Calculated properties

formula  theory  remark  dTS(Al-Cl), breaking bond [Å]  ν_imag of the transition state (magnitude, slab frozen) [cm^-1]  net Bader charge on the adsorbate in the activated complex [e]  change in forward activation energy on including zero-point energy [eV]
AlClI_ads → AlI_ads + Cl_ads on aluminum-terminated Ni2Al3(10-11)  rev-vdW-DF2  -  2.90  41  -0.79  -0.01
the reaction AlClI3* → AlI3* + Cl* on Al-terminated D023-ZrAl3(110)  rev-vdW-DF2  an earlier saddle may be higher  3.27  20  -1.82  -0.02